PW91 run on Cd8S7Se in P3m1 finished: average volume per atom = 26 Å^3/atom
rSCAN run on V2TaNbO8 in Immm, +1.6% uniaxial strain along [001] finished: density of states N(E) averaged over approximately EF ± 0.4 eV = 0.385 states/eV per atom, near-EF spin polarization = 90.75 %, largest on-site spin moment = 1.781 Bohr magnetons
rev-vdW-DF2 run on RuPI in No. 187 finished: density of states N(E) averaged over approximately EF ± 0.2 eV = 1.176 states/eV per atom
CHGNet 0.3.0 (machine-learned potential) run on La2FeScO6 in P4/mmm (remark: without LO-TO splitting) finished: highest Γ-point phonon frequency = 802 1/cm
r2SCANh run on Mn2BiCl in P3m1 finished: net magnetic moment μ = 0.0 μB/atom
GW (G₀W₀@PBE) run on InScN2 in No. 166, ε_biax = +2.4% in the (0001) plane finished: computed energy band gap = 2.6 eV
SCAN run on CoNiCuAl in P4mm finished: density of states N(E) averaged over approximately EF ± 0.2 eV = 0.560 states/eV per atom, mean Fermi speed = 4.046 10⁵ m/s, near-EF spin polarization = -32.24 %, largest on-site spin moment = 1.763 Bohr magnetons
GGA-PBEsol run on ScNaO2 in No. 141, external pressure of 1.5 GPa (remark: without LO-TO splitting) finished: highest Γ-point phonon frequency = 489 1/cm
MACE-MPA-0 (machine-learned potential) run on TiSiO4 in No. 65 finished: average volume per atom = 9 Å^3/atom
GGA-PBE run on wüstite (FeO), +1.12% [110]/[001] shear strain finished: net magnetic moment μ = 2.0 μB/atom
HSE06 hybrid DFT run on AlScP2 in No. 156, external pressure of 1 GPa finished: computed minimum vertical band gap = 2.688 eV
GGA-PBE run on Ni4GeSi3 in No. 6 finished: heat of formation = -0.4 eV/atom
GGA-PBE run on V2Ti5C2N5 in No. 160, (0001)-plane biaxial strain: +3%, cell clamped out of plane finished: mean NN distance = 2.144 Å, minimum first-shell distance around N = 2.126 Å, distance from N to its farthest first-shell neighbor = 2.206 Å
HSE06 hybrid DFT run on AgO4I in No. 121, ε_biax = -1% in the (001) plane finished: computed minimum vertical band gap = 2.342 eV
GGA-PBEsol run on MoTiN2 in No. 194 (remark: without LO-TO splitting) finished: highest Γ-point phonon frequency = 625 1/cm
GGA-PBEsol run on Mo5W3N8 in No. 156 finished: average volume per atom = 10 Å^3/atom
optB88-vdW run on MoWGe2Si2 in No. 8, ε_biax = -1.2% in the (010) plane finished: density of states N(E) averaged over approximately EF ± 0.2 eV = 0.126 states/eV per atom
GGA-PBEsol run on Li2GaVO4 in C2/m finished: density of states N(E) averaged over approximately EF ± 0.2 eV = 0.343 states/eV per atom, near-EF spin polarization = 99.98 %, largest on-site spin moment = 1.446 Bohr magnetons
GGA-PBE run on In2GaNAs2 in P3m1 finished: density of states N(E) averaged over approximately EF ± 0.2 eV = 0.113 states/eV per atom
GGA-PBEsol run on cubic diamond (C) finished: length of lattice vector a = 3.557 Å, mass density = 3.546 g/cc, mean NN distance = 1.540 Å, minimum first-shell distance around C = 1.540 Å, distance from C to its farthest first-shell neighbor = 1.540 Å [experiment: a = 3.567 Å (diamond, natural diamond), density = 3.5 g/cm³ (diamond (bort))]
PBE+D3(BJ) run on In4Se3S in No. 156 finished: conduction-band effective mass = 0.09 mₑ
GGA-PBEsol run on Ti3HfO8 in No. 115, ε_biax = -0.5% in the (100) plane finished: lattice parameter c = 9.744 Å, mass density = 5.244 g/cc, mean NN distance = 1.956 Å, minimum first-shell distance around Hf = 1.990 Å, distance from Hf to its farthest first-shell neighbor = 2.158 Å, strain perpendicular to the (100) plane = 0.396 %
AM05 run on VMnP in P4/nmm finished: net magnetic moment μ = 0.3 μB/atom
GGA-PBE run on HfSnSe4, sheet, on the lattice of HfSnS4 (remark: doubtful) finished: density of states N(E) averaged over approximately EF ± 0.2 eV = 0.194 states/eV per atom